Calculated properties

Within harmonic transition-state theory on optB88-vdW//rev-vdW-DF2, the reaction MoOCl4* → MoCl4* + O* on Mo/Si-terminated tetragonal MoSi2(110) (remark: the same calculation in rev-vdW-DF2 missed its lab check on barriers; it probably has a faster way to split) is found to have a log10(kf/s⁻¹) at 200 °C of 5.4, a log10(kf/s⁻¹) at 300 °C of 6.7, a log10(kf/s⁻¹) at 400 °C of 7.6, a log10 of the backward rate constant in site⁻¹ s⁻¹ at 300 °C and unit coverages of -0.3 and a log10 of the reactive sticking coefficient at 300 °C of 0.0. Within harmonic transition-state theory on RPBE//rev-vdW-DF2, the reaction Rh(EtCp)(cod)* → Rh(cod)* + (EtCp)* on Rh(111) precovered with 10.2 H per nm² (1.57 nm² cell, cod: 1,5-cyclooctadiene) (remark: the path may rise further; only an estimate, as no saddle converged; may be too fast, as any rise to the separated fragments isn't counted; the reactant is unbound in this method, so this means little) is found to have a log10(kf/s⁻¹) at 200 °C of 5.3, a log10(kf/s⁻¹) at 300 °C of 6.5 and a log10(kf/s⁻¹) at 400 °C of 7.3. Within harmonic transition-state theory on r²SCAN+rVV10//rev-vdW-DF2, adsorbed SiH2Cl2 → adsorbed SiH2Cl + adsorbed Cl on Co/Si-terminated CoSi(100) bearing 0.6 iPr-dad ligands per nm² (1.56 nm² cell, iPr-dad: 1,4-diisopropyl-1,4-diazabutadiene) (remark: the same calculation in rev-vdW-DF2 missed its lab check on clean surfaces' barriers; the energy of spin polarization is rev-vdW-DF2's; an adsorbed state may be short-lived; the barrier may be far too high, as the path may not begin at the reactant's lowest pose; the slab's lower magnetic state isn't used) is found to have a log10(kf/s⁻¹) at 200 °C of 7.6, a log10(kf/s⁻¹) at 300 °C of 8.5 and a log10(kf/s⁻¹) at 400 °C of 9.1. cyclo[C(CH2)CHCHCHCH](ads) → cyclo[C(CH2)CCHCHCH](ads) + H(ads) on Al-terminated ZrAl3(110) (D0_23 structure) was studied in harmonic transition-state theory on r²SCAN+rVV10//rev-vdW-DF2 (remark: the same calculation in rev-vdW-DF2 missed its lab check on barriers), where its log10(kf/s⁻¹) at 200 °C equals 0.6, its log10(kf/s⁻¹) at 300 °C equals 2.7, its log10(kf/s⁻¹) at 400 °C equals 4.1, its log10 of the backward rate constant in site⁻¹ s⁻¹ at 300 °C and unit coverages equals 5.6 and its log10 of the reactive sticking coefficient at 300 °C equals 0.0. the formation of ScCl2* and Cl* from ScCl3* on the Al/Sc-terminated Al3Sc(111) slab with CH3 preadsorbed at a surface density of 8.6 nm⁻² (cell cross-section 1.16 nm^2) was studied in harmonic transition-state theory on optB88-vdW//rev-vdW-DF2 (remark: the same calculation in rev-vdW-DF2 missed its lab check on clean surfaces' barriers; the layer rearranges into a higher form than its reference, and a lower one may exist; only an estimate, as no saddle converged; may be too fast, as any rise to the separated fragments isn't counted), where its log10(kf/s⁻¹) at 200 °C equals -6.9, its log10(kf/s⁻¹) at 300 °C equals -3.6 and its log10(kf/s⁻¹) at 400 °C equals -1.3. the reaction Ru(C6H6)(chd)* → Ru(cyclo[CH2CHCHCHCHCH])(C6H6)* + H* on Al-terminated RuAl(100) precovered with 22.3 Ru per nm² (1.61 nm² cell, chd: 1,3-cyclohexadiene) was studied in harmonic transition-state theory on RPBE//rev-vdW-DF2 (remark: the surface itself rearranges; an adsorbate's ring lies on the surface, and has nearly left its metal; it may split as it lands; the barrier may be far too high, as the path may not begin at the reactant's lowest pose; the saddle has no imaginary mode on a rigid slab; the program warned about an electronic state; the search may have missed a lower arrangement of the layer; DFT didn't follow the whole path; may be too fast, as any rise to the separated fragments isn't counted), where its log10(kf/s⁻¹) at 200 °C equals -2.1, its log10(kf/s⁻¹) at 300 °C equals 0.5 and its log10(kf/s⁻¹) at 400 °C equals 2.4. Within harmonic transition-state theory on rev-vdW-DF2, the reaction Pt(CH3)2(CO)2* → Pt(CH3)2(CO)* + CO* on Si-terminated PtSi(011) (axes b < a < c) precovered with 15.8 Si per nm² (cell cross-section 1.58 nm^2) (remark: this method missed its lab check on clean surfaces' barriers; the surface itself rearranges; the search may have missed a lower arrangement of the layer; may be too fast, as any rise to the separated fragments isn't counted) is found to have a log10(kf/s⁻¹) at 200 °C of 8.9, a log10(kf/s⁻¹) at 300 °C of 9.7, a log10(kf/s⁻¹) at 400 °C of 10.4 and a log10 of the reactive sticking coefficient at 300 °C of 0.0. the reaction Ir(MeCp)(cod)* → Ir(cyclo[CCH2CH2CHCHCH2CH2CH])(MeCp)* + H* on Ir(211) (cod: 1,5-cyclooctadiene) was studied in harmonic transition-state theory on optB88-vdW//rev-vdW-DF2 (remark: the same calculation in rev-vdW-DF2 missed its lab check on barriers; an adsorbate's ring lies on the surface, and has nearly left its metal), where its log10(kf/s⁻¹) at 200 °C equals 9.5, its log10(kf/s⁻¹) at 300 °C equals 10.1, its log10(kf/s⁻¹) at 400 °C equals 10.6 and its log10 of the backward rate constant in site⁻¹ s⁻¹ at 300 °C and unit coverages equals -2.9. Within harmonic transition-state theory on RPBE//rev-vdW-DF2, N2H4* → NH2NH* + H* on Mo(110) precovered with 2.7 N(CH3)2/nm² (cell cross-section 1.12 nm^2) is found to have a log10(kf/s⁻¹) at 200 °C of 8.3, a log10(kf/s⁻¹) at 300 °C of 9.1, a log10(kf/s⁻¹) at 400 °C of 9.6 and a log10 of the backward rate constant in site⁻¹ s⁻¹ at 300 °C and unit coverages of -3.2. the reaction Ru(dmbd)(CO)3* → Ru(CO)3* + dmbd* on Ru(10-15) precovered with 5.9 O per nm² (1.69 nm² cell, dmbd: 2,3-dimethylbutadiene) was studied in harmonic transition-state theory on RPBE//rev-vdW-DF2 (remark: the layer rearranges into a higher form than its reference, and a lower one may exist; the search may have missed a lower arrangement of the layer; a lower path, on which other bonds change too, may exist; DFT didn't follow the whole path; may be too fast, as any rise to the separated fragments isn't counted), where its log10(kf/s⁻¹) at 200 °C equals 5.8, its log10(kf/s⁻¹) at 300 °C equals 7.4, its log10(kf/s⁻¹) at 400 °C equals 8.6 and its log10 of the reactive sticking coefficient at 300 °C, neglecting site blocking by the layer equals -12.1. Within harmonic transition-state theory on optB88-vdW//rev-vdW-DF2, the elementary step Hf(NH)Br* → HfBr* + NH* on HfN(100) with mixed Hf/N termination (remark: the same calculation in rev-vdW-DF2 missed its lab check on barriers) is found to have a log10(kf/s⁻¹) at 200 °C of -14.9, a log10(kf/s⁻¹) at 300 °C of -10.0, a log10(kf/s⁻¹) at 400 °C of -6.5 and a log10 of the backward rate constant in site⁻¹ s⁻¹ at 300 °C and unit coverages of 9.9. Within harmonic transition-state theory on rev-vdW-DF2, SiH3Cl(ads) → SiH3(ads) + Cl(ads) on Si-terminated tetragonal WSi2(112), CH3-precovered at 4.8 nm⁻² (cell cross-section 1.24 nm^2) (remark: this method missed its lab check on clean surfaces' barriers; the barrier may be too high, as the path starts above the reactants' lowest state; the surface itself rearranges; the layer rearranges into a higher form than its reference, and a lower one may exist; DFT didn't follow the whole path) is found to have a log10(kf/s⁻¹) at 200 °C of -4.7, a log10(kf/s⁻¹) at 300 °C of -1.9, a log10(kf/s⁻¹) at 400 °C of 0.1, a log10 of the backward rate constant in site⁻¹ s⁻¹ at 300 °C and unit coverages of 2.5 and a log10 of the reactive sticking coefficient at 300 °C, neglecting site blocking by the layer of -15.6.